PET-MAD-S 1.6 (machine-learned potential) gives ZrTa6C7 [C2/m] a K$_{0}$ of 252 GPa.